## Ba2IrCu intermetallic in R3m, No. 160, neutral copper vacancy (VCu), 28-atom supercell
r2SCAN results
mean outward shift of the defect site's first shell of neighbours: 0.221 Å
largest shift of a host atom: 0.222 Å

## AuAsTe in Pnma, No. 62, neutral tellurium vacancy (VTe), 24-atom cell, μi = μi(pure element)
AM05 results
remark: doubtful: it includes the strain energy of another functional's geometry
defect formation energy: 1.37 eV

## YRhAu2 intermetallic in I4/mmm, No. 139, (100) surface, 8.0 Å slab
HSE06 results
density of states within about 0.2 eV of the Fermi level: 0.301 states/eV per atom

## Zr5Sc3Si in Fmm2
rVV10 results
remark: doubtful: it includes the strain energy of another functional's geometry
energy of formation: -0.11 eV per atom

## La3Ag2Zn intermetallic in P4/mmm, No. 123
r²SCAN+SOC results
density of states within about 0.2 eV of the Fermi level: 0.855 states/eV per atom

## SnPb2STe2 in P3m1, No. 156, selenium atom occupying a tellurium lattice site (SeTe) (next to 6 Pb), sublattice concentration 1/8
r2SCAN results
remark: doubtful: the cells may differ in a second way, such as a distortion that only some of them made, so their differences needn't come from the stated change
lattice constant c: 10.89 Å
change in volume per atom: -1.755 %

## TiNbRu2 in P4/mmm
OFR2 results
remark: doubtful: it includes the strain energy of another functional's geometry
energy of formation: -0.49 eV per atom

## Zn6S5Se in C2
LDA results
theoretical widest gap near the Fermi level: 1.599 eV
theoretical gap between filled and empty levels: 1.599 eV